Within DFT (r2SCAN), amorphous CuPdZrB (atomic ratio Cu:Pd:Zr:B = 59:13:7:21) (remark: a learned potential made the glass) is found to have a harmonic heat capacity (500 K) of 0.397 J/(g K) and a harmonic heat capacity (600 K) of 0.402 J/(g K).
amorphous InAsSe (atomic ratio In:As:Se = 9:40:51) was studied in r2SCAN+rVV10 (remark: a learned potential made the glass), where its harmonic heat capacity (100 K) equals 0.218 J/(g K), its harmonic heat capacity (150 K) equals 0.259 J/(g K), its harmonic heat capacity (200 K) equals 0.279 J/(g K), its harmonic heat capacity (250 K) equals 0.289 J/(g K), its harmonic heat capacity (300 K) equals 0.295 J/(g K) and its harmonic heat capacity (400 K) equals 0.301 J/(g K).
Within r2SCAN+rVV10, amorphous Zn20.6Mg12.5Hf9.4In2.2O55.3 (remark: a learned potential made the glass) is found to have a harmonic heat capacity (500 K) of 0.506 J/(g K) and a harmonic heat capacity (600 K) of 0.520 J/(g K).
Within r2SCAN+rVV10, amorphous B28.1Zr6.8Al5.5Si2.1O35.6N21.8 (remark: a learned potential made the glass) is found to have a harmonic heat capacity (500 K) of 0.924 J/(g K) and a harmonic heat capacity (600 K) of 0.996 J/(g K).
Within r2SCAN+rVV10, amorphous GeAsSe (atomic ratio Ge:As:Se = 46:18:36) (remark: a learned potential made the glass) is found to have a harmonic heat capacity (500 K) of 0.324 J/(g K) and a harmonic heat capacity (600 K) of 0.326 J/(g K).
Within r2SCAN+rVV10, amorphous Si18.2P9.7Ba5.7O66.4 (remark: a learned potential made the glass) is found to have a harmonic heat capacity (100 K) of 0.242 J/(g K), a harmonic heat capacity (150 K) of 0.352 J/(g K), a harmonic heat capacity (200 K) of 0.443 J/(g K), a harmonic heat capacity (250 K) of 0.519 J/(g K), a harmonic heat capacity (300 K) of 0.583 J/(g K) and a harmonic heat capacity (400 K) of 0.680 J/(g K).
amorphous In15.4Zn13.8Hf11.3O59.5 was studied in r2SCAN+rVV10 (remark: a learned potential made the glass), where its harmonic heat capacity (100 K) equals 0.162 J/(g K), its harmonic heat capacity (150 K) equals 0.232 J/(g K), its harmonic heat capacity (200 K) equals 0.285 J/(g K), its harmonic heat capacity (250 K) equals 0.323 J/(g K), its harmonic heat capacity (300 K) equals 0.350 J/(g K) and its harmonic heat capacity (400 K) equals 0.384 J/(g K).
amorphous FeWB (atomic ratio Fe:W:B = 69:5:26) was studied in DFT (r2SCAN) (remark: a learned potential made the glass), where its harmonic heat capacity (100 K) equals 0.204 J/(g K), its harmonic heat capacity (150 K) equals 0.294 J/(g K), its harmonic heat capacity (200 K) equals 0.351 J/(g K), its harmonic heat capacity (250 K) equals 0.389 J/(g K), its harmonic heat capacity (300 K) equals 0.414 J/(g K) and its harmonic heat capacity (400 K) equals 0.444 J/(g K).
Within r2SCAN+rVV10, amorphous SbTeSe (atomic ratio Sb:Te:Se = 23:67:10) (remark: a learned potential made the glass) is found to have a harmonic heat capacity (500 K) of 0.204 J/(g K) and a harmonic heat capacity (600 K) of 0.204 J/(g K).
amorphous SiB:H (71 at.% Si, 5 at.% B and 24 at.% H, density 1.995 g/cm³) was studied in r2SCAN+rVV10 (remark: a learned potential made the glass; the alloy has partly unmixed), where its harmonic heat capacity (500 K) equals 0.991 J/(g K) and its harmonic heat capacity (600 K) equals 1.03 J/(g K).
amorphous Ti21.7Zr9Si2.7O66.7 was studied in r2SCAN+rVV10 (remark: a learned potential made the glass), where its harmonic heat capacity (500 K) equals 0.727 J/(g K) and its harmonic heat capacity (600 K) equals 0.756 J/(g K).
amorphous SiN:H (42 at.% Si, 32 at.% N and 26 at.% H, density 2.024 g/cm³) was studied in r2SCAN+rVV10 (remark: a learned potential made the glass), where its harmonic heat capacity (500 K) equals 1.10 J/(g K) and its harmonic heat capacity (600 K) equals 1.18 J/(g K).
amorphous Si19.8B16.2O64 was studied in r2SCAN+rVV10 (remark: a learned potential made the glass), where its harmonic heat capacity (500 K) equals 1.06 J/(g K) and its harmonic heat capacity (600 K) equals 1.14 J/(g K).
Within r2SCAN+rVV10, amorphous Al32.6Hf6.2O61.2 (remark: a learned potential made the glass) is found to have a harmonic heat capacity (500 K) of 0.711 J/(g K) and a harmonic heat capacity (600 K) of 0.746 J/(g K).
Within r2SCAN+rVV10, amorphous AsSbSe (atomic ratio As:Sb:Se = 17:33:50) (remark: a learned potential made the glass) is found to have a harmonic heat capacity (500 K) of 0.266 J/(g K) and a harmonic heat capacity (600 K) of 0.267 J/(g K).
Within r2SCAN+rVV10, amorphous Hf54Ta46 oxide (remark: a learned potential made the glass) is found to have a harmonic heat capacity (100 K) of 0.119 J/(g K), a harmonic heat capacity (150 K) of 0.175 J/(g K), a harmonic heat capacity (200 K) of 0.220 J/(g K), a harmonic heat capacity (250 K) of 0.254 J/(g K), a harmonic heat capacity (300 K) of 0.279 J/(g K) and a harmonic heat capacity (400 K) of 0.312 J/(g K).
Within r2SCAN+rVV10, amorphous B19.4Ti9.5Al9.1O61.9 (remark: a learned potential made the glass) is found to have a harmonic heat capacity (100 K) of 0.275 J/(g K), a harmonic heat capacity (150 K) of 0.432 J/(g K), a harmonic heat capacity (200 K) of 0.569 J/(g K), a harmonic heat capacity (250 K) of 0.683 J/(g K), a harmonic heat capacity (300 K) of 0.779 J/(g K) and a harmonic heat capacity (400 K) of 0.922 J/(g K).
amorphous AsTe (atomic ratio As:Te = 11:89) was studied in r2SCAN+rVV10 (remark: a learned potential made the glass), where its harmonic heat capacity (100 K) equals 0.173 J/(g K), its harmonic heat capacity (150 K) equals 0.189 J/(g K), its harmonic heat capacity (200 K) equals 0.196 J/(g K), its harmonic heat capacity (250 K) equals 0.199 J/(g K), its harmonic heat capacity (300 K) equals 0.200 J/(g K) and its harmonic heat capacity (400 K) equals 0.202 J/(g K).
Within r2SCAN+rVV10, amorphous Nb10.5Ti10.5Ta9O69.9 (remark: a learned potential made the glass) is found to have a harmonic heat capacity (100 K) of 0.174 J/(g K), a harmonic heat capacity (150 K) of 0.266 J/(g K), a harmonic heat capacity (200 K) of 0.337 J/(g K), a harmonic heat capacity (250 K) of 0.392 J/(g K), a harmonic heat capacity (300 K) of 0.432 J/(g K) and a harmonic heat capacity (400 K) of 0.486 J/(g K).
amorphous NiTi was studied in DFT (r2SCAN) (remark: a learned potential made the glass), where its harmonic heat capacity (100 K) equals 0.267 J/(g K), its harmonic heat capacity (150 K) equals 0.354 J/(g K), its harmonic heat capacity (200 K) equals 0.397 J/(g K), its harmonic heat capacity (250 K) equals 0.421 J/(g K), its harmonic heat capacity (300 K) equals 0.434 J/(g K) and its harmonic heat capacity (400 K) equals 0.448 J/(g K).
amorphous (SnO₂)₀.₆₈₄(In₂O₃)₀.₁₇₁(Ga₂O₃)₀.₁₄₅ was studied in r2SCAN+rVV10 (remark: a learned potential made the glass), where its harmonic heat capacity (100 K) equals 0.164 J/(g K), its harmonic heat capacity (150 K) equals 0.243 J/(g K), its harmonic heat capacity (200 K) equals 0.306 J/(g K), its harmonic heat capacity (250 K) equals 0.352 J/(g K), its harmonic heat capacity (300 K) equals 0.387 J/(g K) and its harmonic heat capacity (400 K) equals 0.430 J/(g K).
Within r2SCAN+rVV10, amorphous Hf29.1Mg4.4Sr2.9O59.8N3.8 (remark: a learned potential made the glass) is found to have a harmonic heat capacity (100 K) of 0.124 J/(g K), a harmonic heat capacity (150 K) of 0.183 J/(g K), a harmonic heat capacity (200 K) of 0.230 J/(g K), a harmonic heat capacity (250 K) of 0.264 J/(g K), a harmonic heat capacity (300 K) of 0.290 J/(g K) and a harmonic heat capacity (400 K) of 0.322 J/(g K).
Within r2SCAN+rVV10, amorphous Hf19.7Ti7.1Si3.7Y3.4O66.1 (remark: a learned potential made the glass) is found to have a harmonic heat capacity (500 K) of 0.412 J/(g K) and a harmonic heat capacity (600 K) of 0.427 J/(g K).
Within r2SCAN+rVV10, amorphous In32.1Si6.6O61.3 (remark: a learned potential made the glass) is found to have a harmonic heat capacity (500 K) of 0.456 J/(g K) and a harmonic heat capacity (600 K) of 0.472 J/(g K).